orthorhombic Sc$_3$AuO (space group Imma) was studied in r2SCAN+rVV10, where its ΔE$_f$ equals -1.8 eV per atom.
Within r2SCAN0, of the electrons alone, at long wavelengths, pyrochlore La$_2$Hf$_2$O$_7$ (space group Fd-3m) is found to have a birefringence Δn of 0.000 and an optical refractive index of 1.972.
Within r2SCAN with independent particles and HSE06's gap, at long wavelengths, rhombohedral ScSbTe$_3$ (space group R3m) is found to have a long-wavelength birefringence in the independent-particle approximation of 0.239 and an index of refraction n(λ → ∞) at the independent-particle level of 4.53.
orthorhombic TiSn$_2$ (space group Fddd) was studied in r2SCAN, where its density ρ equals 7.55 g/cm^3, its decomposition energy (negative if stable) equals 69 meV per atom, its atomization energy per atom equals 3.92 eV per atom and its electronic density of states at the Fermi level N(E$_F$) equals 0.40 per eV per atom.
PbSiO3 (space group P2/c) was studied in r2SCAN0, where its static ε$_r$ equals 13.
CuIn3Sb2Te2 (space group P-4m2) was studied in r2SCAN, where its electronic dielectric permittivity ε$_{el}$ (r2SCAN meta-GGA) equals 14.88.
LuVO$_3$ perovskite was studied in r2SCAN, where its bulk modulus B$_0$ equals 205 GPa.
Within r2SCAN, monoclinic Na$_5$ReO$_6$ (space group C2/m) is found to have a density ρ of 4.65 g/cm^3, a decomposition energy (negative if stable) of -115 meV per atom and an atomization energy per atom of 4.41 eV per atom.